Computed values

[PBEsol] Mn2Fe3Ni2 in I4mm (remark: doubtful): lattice constant a = 2.435 Å, lattice constant c = 24.60 Å, density = 8.988 g/cm³, mean distance to the nearest neighbour = 2.425 Å
[PBEsol] Hf3Zr2TaN6 in P3m1, No. 156: bulk modulus = 286 GPa
[HSE06] Li2RaGeSe4 in I-42m, No. 121: energy of formation = -1.27 eV/atom
[rVV10] CCl3F3Si in C2/m, No. 12, at 2 GPa: lowest optical phonon at the zone centre (negative if imaginary) = 15.57 cm⁻¹
[PBEsol] MnZnF4 in P-1, No. 2 (remark: not the ground state; doubtful): hole mass (harmonic mean over directions) = 3.787 m_e
[r2SCAN+rVV10] La2CoAlO6 in R-3, No. 148: volume = 10.8 Å³/atom
[EAM (force field)] Co2PtAl4 in Imm2, No. 44 (remark: doubtful: it relaxed to a cell whose proportions differ from the given one's by over 8%): bulk modulus = 121 GPa
[HSE06] Sr2Ag2MnO2Se2 in I4/mmm, No. 139: net moment = 0.55 μB/atom
[rigid-ion Morse (force field)] cubic perovskite BaSiO3 in Pm-3m, No. 221: lowest optical phonon at the zone centre (negative if imaginary) = -219.4 cm⁻¹
[r2SCAN+rVV10] InAl5NAs5 in Pmm2, No. 25: theoretical band gap = 1.03 eV
[r2SCAN] CuBeSe2 in I-42d, No. 122, -1% uniaxial deformation along [110]: lattice constant a = 5.335 Å, lattice constant c = 10.49 Å, density = 5.129 g/cm³, mean distance to the nearest neighbour = 2.264 Å, shortest distance from Cu to its first shell of neighbours = 2.368 Å, longest distance from Cu to its first shell of neighbours = 2.369 Å
[r2SCAN] SrCdS2O8 in R-3, No. 148: mean electron mass = 0.60 m_e